Computed values

PuHgBi₂ (space group No. 129) was studied in DFT-r2SCAN, where its volume equals 28.4 Å³/atom.

Within r2SCANh, Cu₄TiS₄ (space group No. 121) is found to have a volume of 17.3 Å³/atom.

A (210) slab of inverse Heusler Fe₂CoGa was studied in DFT-r2SCAN, where its work function equals 4.27 eV.

BaSn₂P₂ (space group No. 166) was studied in DFT-r2SCAN, where its volume equals 27.9 Å³/atom.

BeAl₂GeN₄ (space group No. 121) was studied in DFT-HSE06, where its calculated least direct gap equals 4.52 eV and its calculated band gap with spin-orbit coupling equals 4.51 eV.

Er2Cr2C3 (space group C2/m) was studied in DFT-r2SCAN, where its density equals 8.59 g/cm³, its energy above competing phases equals -21 meV/atom and its states at Fermi level equals 0.37 per eV per atom.

Within DFT-r2SCAN, Fe₃Rh₃Sn₂ (space group No. 47) is found to have a largest atomic moment of 3.27 μB, a magnetisation of 0.00 T, a size of the spin polarisation at Fermi level of 0.00 % and a lead of parallel spins over the best other order of -10 meV per magnetic atom.

Within r2SCAN+rVV10, SrIn (space group No. 43) is found to have a bulk modulus of 31 GPa.

Cu5Au4Al (space group P4/m) was studied in DFT-r2SCAN, where its formation energy equals -0.12 eV/atom.

Y₂ZrN (space group No. 71) was studied in DFT-r2SCAN, where its surface energy of the lowest termination of the easiest face at the N-rich limit equals 1.01 J/m² and its work function of the lowest termination of the easiest face at the N-rich limit equals 2.98 eV.

A neutral N vacancy in Hf3PtN (space group Cmcm) (N-rich) was studied in DFT-r2SCAN, where its formation energy equals 4.47 eV.

Within a calculation of effective masses (r2SCAN on HSE06's structure, without spin-orbit coupling), Mg₂GaPN₄ (space group No. 31) is found to have a density-of-states mass of the electrons of 0.34 mₑ, a density-of-states mass of the holes of 3.47 mₑ, a mean hole mass of 1.83 mₑ, an electrons' least distance to the next band, among the states near their edge of 1.36 eV, an electron mass in the lightest direction of 0.24 mₑ and an electron mass in the heaviest direction of 0.45 mₑ.

Within r2SCAN+rVV10, Sr₂ZnP₂ (space group No. 36) is found to have a shear modulus of 29 GPa and a Young's modulus of 74 GPa.

Within DFT-HSE06, BaAg₂F₄ (space group No. 88) is found to have a calculated band gap of 3.40 eV.

A (120) slab of MgAl₂SiN₄ (space group No. 31) was studied in r2SCAN+rVV10, where its surface energy equals 2.43 J/m2.

Within DFT-r2SCAN, Mg3In2S6 (space group C2/m) is found to have a magnetic moment of 0.00 μB/atom.

Interstitial Li in Mg2InSbN4 (space group Pmn21) was studied in DFT-r2SCAN (remark: may include the filling of a band), where its binding energy of one added Li atom equals -0.65 eV and its voltage for one added Li atom equals -0.65 V.

CaNbO₃ (space group No. 62) (face: (0 1 0)) was studied in r2SCAN+rVV10, where its surface energy of the lowest termination of (010) equals 0.53 J/m² and its work function of the lowest termination of (010) equals 2.48 eV.

CaGa₅ (space group No. 191) was studied in r2SCAN+rVV10, where its volume equals 19.7 Å³/atom.

Within DFT-r2SCAN, MgB₂O₄ (space group No. 14) is found to have a shear modulus of 108 GPa and a Young's modulus of 265 GPa.

The (131) surface of Nd3Ni2Sn7 (space group Cmmm) (no spin) was studied in DFT-r2SCAN, where its surface energy equals 0.83 J/m2.

InGa₂N₃ (space group No. 36) was studied in DFT-HSE06, where its calculated band gap equals 2.16 eV.

Within DFT-HSE06, Cs₂Ge₂S₅ (space group No. 15) is found to have a calculated band gap of 3.68 eV.

Sc4As3 (space group I-43d) was studied in DFT-r2SCAN, where its magnetic moment equals 0.37 μB/atom.

orthorhombic CaZrO₃ (space group No. 62) was studied in r2SCAN+rVV10, where its formation energy equals -3.66 eV/atom. In the lab, CaZrO3 (Pnma) shows a formation enthalpy of -1765.2 kJ/mol, or -3.6591 eV/atom (298 K).

Within DFT-r2SCAN, LaNi₂Al₃ (space group No. 191) is found to have a density of 5.55 g/cm³, an energy above competing phases of 61 meV/atom, a cohesive energy of 4.60 eV/atom and a states at Fermi level of 0.60 per eV per atom.

Ti3MoIr2 (space group P-3m1) was studied in DFT-r2SCAN, where its magnetic moment equals 0.00 μB/atom.

Na at an interstitial site in Ag₂CuPTe₄ (space group No. 82) was studied in the study of a defect (r2SCAN+rVV10, against HSE06's band edges), where its defect's formation energy in mid-gap, under the growth that favours it equals 1.04 eV and its interstitial's formation energy in mid-gap, from its element equals -0.84 eV.

CdZn₁₅Ta₈N₂₄ (space group No. 1) was studied in r2SCANh, where its calculated band gap equals 3.44 eV.

Within r2SCAN with the RPA's correction, a neutral O vacancy in SrGeO3 (space group Pm-3m) is found to have an energy of a vacancy of the most electronegative element with the RPA's correction of 3.75 eV.

Within DFT-r2SCAN, a (101̄4) slab of LaNi₃Ge₂ (space group No. 194) (remark: on (10−14), with the saddle 0.29 eV below the gas) is found to have a barrier to splitting gaseous H2 in r2SCAN of 0 eV.

Zr₃ZnN (space group No. 63) was studied in DFT-r2SCAN, where its density equals 6.86 g/cm³, its energy above competing phases equals -55 meV/atom, its cohesive energy equals 5.67 eV/atom and its states at Fermi level equals 0.68 per eV per atom.